| crystal | space group | case | functional | remark | result |
|---|---|---|---|---|---|
| AgAlS2 | R-3m | - | r2SCAN | - | directionally averaged hole effective mass (harmonic mean) 0.663 m0 |
| beta-Si3N4 | P63/m | -0.8% uniaxial strain along [0001] | r2SCAN+rVV10 | - | directionally averaged hole effective mass (harmonic mean) 1.027 m0; elastic strain energy 1.091 meV atom⁻¹; uniaxial stress (tension positive) -4.240 GPa |
| CBr4N2S3 | Pna21 | at 3 GPa | optB88-vdW | - | directionally averaged hole effective mass (harmonic mean) 2.179 m0 |
| tetragonal SnPb₄S₃Se₂ | I4/mmm | - | r2SCAN | - | directionally averaged hole effective mass (harmonic mean) 0.128 m0 |
| cubic Rb₃TaSe₄ | I-43m | - | rMGGAC | - | directionally averaged hole effective mass (harmonic mean) 1.427 m0 |
| monoclinic ordered Mg₀.₅Cd₀.₂₅Zn₀.₂₅Te | C2 | - | r2SCAN | - | directionally averaged hole effective mass (harmonic mean) 0.342 m0; energy relative to the P-4m2 ordering -3.134 meV atom⁻¹ |
| orthorhombic tungsten(VI) sulfide | Pbcn | at 0.5 GPa | r2SCAN+D3(BJ) | - | directionally averaged hole effective mass (harmonic mean) 1.920 m0 |
| rhombohedral Cu₂NbVO₆ | R3 | -3% uniaxial strain along [0001] | mBJ | doubtful | directionally averaged hole effective mass (harmonic mean) 4.227 m0 |
| hexagonal CsScTe₂ | P6₃/mmc | - | rev-vdW-DF2 | - | directionally averaged hole effective mass (harmonic mean) 0.348 m0 |
| monoclinic Sr₂SiS₄ | P2₁/m | - | optB88-vdW | - | directionally averaged hole effective mass (harmonic mean) 0.773 m0 |
| Cs4CdIn2Cl12 | R-3m | on the lattice of Cs4CdBi2Cl12 | r2SCAN | doubtful | directionally averaged hole effective mass (harmonic mean) 2.198 m0 |
| Bi2Se3O10 | C2/c | - | PBEsol | doubtful | directionally averaged hole effective mass (harmonic mean) 3.029 m0 |
| rhombohedral Al₇P₄Sb₃ | R3m | - | r2SCAN | - | directionally averaged hole effective mass (harmonic mean) 0.306 m0 |
| monoclinic C₂₂H₁₈B₂ | P2₁/c | at 2 GPa | r2SCAN+D4 | - | directionally averaged hole effective mass (harmonic mean) 2.510 m0 |
| MoW3Te8 | Imm2 | +1% biaxial strain in the (010) plane | r2SCAN+rVV10 | doubtful | directionally averaged hole effective mass (harmonic mean) 1.169 m0 |
| Ga2Al2SbAs3 | P3m1 | - | mBJ | - | directionally averaged hole effective mass (harmonic mean) 0.281 m0 |
| monoclinic Cd₂Ge₃O₈ | C2/m | +1.2% uniaxial strain along [100] | r2SCAN | doubtful | directionally averaged hole effective mass (harmonic mean) 1.894 m0 |
| cubic ordered ZrRhSb₀.₂₅As₀.₇₅ | P-43m | - | r2SCAN | - | directionally averaged hole effective mass (harmonic mean) 0.348 m0 |
| triclinic SrSbVO₅ | P-1 | -2% biaxial strain in the (100) plane | PBEsol | - | directionally averaged hole effective mass (harmonic mean) 1.647 m0; elastic strain energy 3.635 meV atom⁻¹; half-trace of the in-plane stress tensor (compression negative) -1.731 GPa |
| monoclinic AgFeBr₂I₂ | C2 | - | HSE06 | - | directionally averaged hole effective mass (harmonic mean) 1.496 m0; largest on-site spin moment 3.948 μ_B |
| trigonal CaZrSeO₆ | P312 | +0.8% biaxial strain in the (11-20) plane | r2SCAN | doubtful | directionally averaged hole effective mass (harmonic mean) 5.643 m0 |
| tetragonal LaYO₂Te | I4mm | -2.4% biaxial strain in the (001) plane, other dimensions held | BLYP | - | directionally averaged hole effective mass (harmonic mean) 0.478 m0 |
| triclinic C₅H₄N₂O₃Te₂ | P-1 | - | rVV10 | doubtful: the cell isn't fully relaxed | directionally averaged hole effective mass (harmonic mean) 1.732 m0; modulus of rigidity (Hill average) 6.40 GPa; Young's modulus E in the Hill approximation 17.01 GPa; polycrystalline Poisson's ratio ν (Hill average) 0.329 |
| monoclinic ScIn₃Se₄Te₂ | Cm | on the lattice of ScSb3Se4Te2 | r2SCAN+D3(BJ) | - | directionally averaged hole effective mass (harmonic mean) 0.262 m0 |